Calculated properties

We ran ωB97X-D3(BJ) on the reactant complex of the gas-phase protolysis Ir(acac)3 + CH3OH → Ir(CH3O)(acac)2 + Hacac (singlet; Hacac: acetylacetone (enol), acac: acetylacetonate) and found that its entropy relative to the separated reactants at 298 K and 1 bar is -140.5 J/(mol K) and its Hirshfeld fragment charge (first reactant) is 0.08 e.
We ran ωB97X-D3(BJ) on the reactant-side complex (gas-phase protolysis, RuO(OH)2F2 + H2O → RuO(OH)3F + HF) (singlet) and found that its entropy relative to the separated reactants at 298 K and 1 bar is -122.9 J/(mol K), its length of the additional H-O bond between the two reactants is 1.74 Å, its MBO(H–O) for the additional bond between reactants 1 and 2 is 0.12 and its Hirshfeld fragment charge (first reactant) is -0.08 e.
When the product complex of the gas-phase silylation NbH3Cp2 + SiH4 → NbH3(SiH3)Cp + CpH (singlet) is calculated with ωB97X-D3(BJ), the entropy relative to the separated reactants at 298 K and 1 bar is -149.7 J/(mol K), the length of the additional C-Si bond between the two reactants is 2.80 Å, the MBO(C–Si) for the additional bond between reactants 1 and 2 is 0.14, the hydrogen–silicon interatomic distance (shorter additional reactant–reactant bond) is 1.71 Å, the Mayer bond order of the shorter additional H-Si bond between the two reactants is 0.42 and the H···Si separation in the longer of the additional bonds joining the reactants is 1.72 Å.
We ran ωB97X-D3(BJ) on the reactant complex of the gas-phase abstraction Ru(C6H6)(chd) + Br → Ru(cyclo[CH2CHCHCHCHCH])(C6H6) + HBr (doublet; chd: 1,3-cyclohexadiene) and found that its entropy relative to the separated reactants at 298 K and 1 bar is -99.1 J/(mol K), its length of the additional Ru-Br bond between the two reactants is 2.45 Å, its MBO(Ru–Br) for the additional bond between reactants 1 and 2 is 0.81, its Hirshfeld fragment charge (first reactant) is 0.38 e and its integrated spin density on the atoms of reactant 1 is 0.93.
When the reactant complex of the gas-phase protolysis W(CH3O)3Cl2 + CH3OH → W(CH3O)4Cl + HCl (doublet) is calculated with ωB97X-D3(BJ), the entropy relative to the separated reactants at 298 K and 1 bar is -169.8 J/(mol K), the Hirshfeld fragment charge (first reactant) is -0.21 e and the integrated spin density on the atoms of reactant 1 is 0.98.
We ran ωB97X-D3(BJ) on the product complex of the gas-phase protolysis Ni(Me-amd)2 + HI → Ni(Me-amd)I + HMe-amd (singlet; HMe-amd: N,N'-dimethylacetamidine, Me-amd: N,N'-dimethylacetamidinate) and found that its entropy relative to the separated reactants at 298 K and 1 bar is -147.7 J/(mol K) and its Hirshfeld fragment charge (first reactant) is 0.21 e.
We ran ωB97X-D3(BJ) on the pre-reaction complex of the gas-phase oxidative addition Co(CO)2(NO) + HBr → CoHBr(CO)2(NO) (singlet) (remark: spin-contaminated) and found that its entropy relative to the separated reactants at 298 K and 1 bar is -124.6 J/(mol K), its Hirshfeld fragment charge (first reactant) is -0.21 e and its first-reactant net spin population, absolute value is 0.02.
We ran ωB97X-D3(BJ) on the product complex of the gas-phase protolysis ScCp2Cl + HCl → ScCpCl2 + CpH (singlet) and found that its entropy relative to the separated reactants at 298 K and 1 bar is -139.3 J/(mol K) and its Hirshfeld fragment charge (first reactant) is 0.22 e.
When the product complex of the gas-phase ligand exchange Mo((CH3)3CN)2(N(CH3)2)2 + AlH(CH3)2 → MoH((CH3)3CN)2(N(CH3)2) + Al(N(CH3)2)(CH3)2 (singlet) is calculated with ωB97X-D3(BJ), the entropy relative to the separated reactants at 298 K and 1 bar is -244.5 J/(mol K), the length of the additional N-Al bond between the two reactants is 1.94 Å, the MBO(N–Al) for the additional bond between reactants 1 and 2 is 0.56 and the Hirshfeld fragment charge (first reactant) is 0.15 e.
When the product complex of the gas-phase ligand exchange Ir(acac)(cod) + Al(CH3)2Cl → Ir(cod)Cl + Al(acac)(CH3)2 (singlet; acac: acetylacetonate, cod: 1,5-cyclooctadiene) is calculated with ωB97X-D3(BJ), the entropy relative to the separated reactants at 298 K and 1 bar is -203.3 J/(mol K), the length of the additional Ir-Al bond between the two reactants is 2.50 Å, the MBO(Ir–Al) for the additional bond between reactants 1 and 2 is 0.47, the length of the additional Ir-C bond between the two reactants is 2.11 Å, the MBO(Ir–C) for the additional bond between reactants 1 and 2 is 0.75 and the Hirshfeld fragment charge (first reactant) is 0.09 e.
When the product complex of the gas-phase abstraction Ga(CH3)3 + O → Ga(CH2)(CH3)2 + OH (triplet) is calculated with ωB97X-D3(BJ), the entropy relative to the separated reactants at 298 K and 1 bar is -83.2 J/(mol K), the length of the additional Ga-O bond between the two reactants is 1.81 Å, the MBO(Ga–O) for the additional bond between reactants 1 and 2 is 1.08, the Hirshfeld fragment charge (first reactant) is 0.42 e and the integrated spin density on the atoms of reactant 1 is 1.95.
When the reactant complex of the gas-phase insertion WOF4 + SiF2 → WO(SiF3)F3 (singlet) is calculated with ωB97X-D3(BJ), the entropy relative to the separated reactants at 298 K and 1 bar is -152.8 J/(mol K), the length of the additional W-F bond between the two reactants is 2.31 Å, the MBO(W–F) for the additional bond between reactants 1 and 2 is 0.21 and the Hirshfeld fragment charge (first reactant) is 0.01 e.
When the reactant complex of the gas-phase ligand exchange Rh(EtCp)(cod) + AlCl3 → Rh(cod)Cl + Al(EtCp)Cl2 (singlet; cod: 1,5-cyclooctadiene) is calculated with ωB97X-D3(BJ), the entropy relative to the separated reactants at 298 K and 1 bar is -174.4 J/(mol K) and the Hirshfeld fragment charge (first reactant) is 0.39 e.
We ran ωB97X-D3(BJ) on the product-side complex in the gas-phase protolytic ligand exchange PtF6 + CH3CH2OH → Pt(CH3CH2O)F5 + HF (triplet) and found that its entropy relative to the separated reactants at 298 K and 1 bar is -121.7 J/(mol K), its Hirshfeld fragment charge (first reactant) is -0.44 e and its integrated spin density on the atoms of reactant 1 is 1.08.
We ran ωB97X-D3(BJ) on the reactant complex of the gas-phase oxidative addition CuCp + SiH2Cl2 → CuH(SiHCl2)Cp (singlet) and found that its entropy relative to the separated reactants at 298 K and 1 bar is -143.7 J/(mol K), its length of the additional Cu-Cl bond between the two reactants is 2.23 Å, its MBO(Cu–Cl) for the additional bond between reactants 1 and 2 is 0.47 and its Hirshfeld fragment charge (first reactant) is -0.06 e.
We ran ωB97X-D3(BJ) on the reactant complex of the gas-phase ligand exchange WH2Cp2 + Al(C2H5)3 → WH(C2H5)Cp2 + AlH(C2H5)2 (singlet) and found that its entropy relative to the separated reactants at 298 K and 1 bar is -197.1 J/(mol K), its length of the additional W-Al bond between the two reactants is 3.03 Å, its MBO(W–Al) for the additional bond between reactants 1 and 2 is 0.33, its length of the additional H-Al bond between the two reactants is 2.23 Å, its MBO(H–Al) for the additional bond between reactants 1 and 2 is 0.15 and its Hirshfeld fragment charge (first reactant) is 0.38 e.
When the reactant complex of the gas-phase abstraction Al(CH3CH(CH3)O)(CH3)2 + CF3 → Al(CH3C(CH3)O)(CH3)2 + CHF3 (doublet) is calculated with ωB97X-D3(BJ), the entropy relative to the separated reactants at 298 K and 1 bar is -165.7 J/(mol K), the length of the additional Al-C bond between the two reactants is 2.63 Å, the MBO(Al–C) for the additional bond between reactants 1 and 2 is 0.17, the Hirshfeld fragment charge (first reactant) is -0.15 e and the integrated spin density on the atoms of reactant 1 is 0.15.
We ran ωB97X-D3(BJ) on the product complex of the gas-phase silylation NiCp(NO) + SiH4 → Ni(SiH3)(NO) + CpH (singlet) (remark: spin-contaminated) and found that its entropy relative to the separated reactants at 298 K and 1 bar is -114.6 J/(mol K), its length of the additional N-Si bond between the two reactants is 2.88 Å, its MBO(N–Si) for the additional bond between reactants 1 and 2 is 0.19, its Hirshfeld fragment charge (first reactant) is 0.10 e and its first-reactant net spin population, absolute value is 0.04.
When the reactant-side complex (gas-phase protolysis, Sc(CH3O)2Br + CH3OH → Sc(CH3O)3 + HBr) (singlet) is calculated with ωB97X-D3(BJ), the entropy relative to the separated reactants at 298 K and 1 bar is -145.6 J/(mol K) and the Hirshfeld fragment charge (first reactant) is -0.25 e.
When the reactant complex (RC) for Al(N(CH3)2)3 + F → Al(CH3NCH2)(N(CH3)2)2 + HF, a gas-phase abstraction (doublet) is calculated with ωB97X-D3(BJ), the entropy relative to the separated reactants at 298 K and 1 bar is -116.4 J/(mol K), the length of the additional Al-F bond between the two reactants is 1.68 Å, the MBO(Al–F) for the additional bond between reactants 1 and 2 is 1.05, the Hirshfeld fragment charge (first reactant) is 0.33 e and the integrated spin density on the atoms of reactant 1 is 1.00.
When the product-side complex in the gas-phase protolytic ligand exchange SiF2(NH2)2 + NH3 → SiF(NH2)3 + HF (singlet) is calculated with ωB97X-D3(BJ), the entropy relative to the separated reactants at 298 K and 1 bar is -133.7 J/(mol K) and the Hirshfeld fragment charge (first reactant) is -0.12 e.
We ran ωB97X-D3(BJ) on the pre-reactive complex in the gas-phase reaction of MoI4 with (CH3)2NNH2 forming Mo(CH3N(CH3)NH)I3 and HI (triplet) and found that its entropy relative to the separated reactants at 298 K and 1 bar is -179.4 J/(mol K), its Hirshfeld fragment charge (first reactant) is -0.42 e and its integrated spin density on the atoms of reactant 1 is 1.97.
We ran ωB97X-D3(BJ) on the reactant complex of the gas-phase reaction MoO2(acac)2 + SiH3NHSiH3 → MoO(N(SiH3)2)(acac)2(OH) (singlet; second reactant: a molecular model of an imide bridge; surface modeled: silicon nitride; acac: acetylacetonate) and found that its entropy relative to the separated reactants at 298 K and 1 bar is -168.2 J/(mol K) and its Hirshfeld fragment charge (first reactant) is 0.10 e.